Simulation summary

| Formula | Symmetry | Case | Functional | Calculated smallest direct gap [eV] |
|---|---|---|---|---|
| lead cadmium sulfide PbCd₃S₄ | Cm | (010) surface plane, 10.5-Å-thick slab | hybrid DFT (HSE06) | 2.312 |
| barium calcium germanide BaCaGe | Pnma | - | hybrid DFT (HSE06) | 0.691 |